We ran r2SCAN+rVV10 on CoCp2 adsorbed on α-quartz SiO2(0001) with 9.7 geminal silanols per nm² (coverage 0.70 per nm², intact) and found that its deformation energy of the surface is 0.17 eV, its deformation energy of the adsorbate is 0.02 eV, its interaction energy of the deformed adsorbate and surface is -0.70 eV and its nonlocal dispersion term of the adsorption energy is -0.39 eV.
We ran r2SCAN+rVV10 on TiCl4 on amorphous Al2O3 with 7.2 OH/nm² (coverage 0.90 per nm², intact) (remark: one small patch, and a learned potential made the glass; the surface is metastable, as it has a lower form) and found that its deformation energy of the surface is 0.68 eV, its deformation energy of the adsorbate is 1.11 eV, its interaction energy of the deformed adsorbate and surface is -3.39 eV, its nonlocal dispersion term of the adsorption energy is -0.58 eV, its zero-point energy change on adsorption is 0.02 eV and its highest harmonic wavenumber of the adsorbate is 473 cm-1.
We ran r2SCAN+rVV10 on SiH2I2/Si(100)-p(2×2), clean surface with buckled dimers (coverage 0.85 per nm², intact) (remark: at best metastable, as a reacted form is lower in r2SCAN+rVV10) and found that its deformation energy of the surface is 0.12 eV, its deformation energy of the adsorbate is 0.05 eV, its interaction energy of the deformed adsorbate and surface is -0.99 eV, its nonlocal dispersion term of the adsorption energy is -0.35 eV, its zero-point energy change on adsorption is 0.00 eV and its highest harmonic wavenumber of the adsorbate is 2293 cm-1.
We ran r2SCAN+rVV10 on SiH4 on amorphous HfO2 with 6.7 OH/nm² (coverage 0.84 per nm², intact) (remark: one small patch, and a learned potential made the glass) and found that its deformation energy of the surface is 0.01 eV, its deformation energy of the adsorbate is 0.01 eV, its interaction energy of the deformed adsorbate and surface is -0.42 eV, its nonlocal dispersion term of the adsorption energy is -0.23 eV, its zero-point energy change on adsorption is 0.05 eV and its highest harmonic wavenumber of the adsorbate is 2265 cm-1.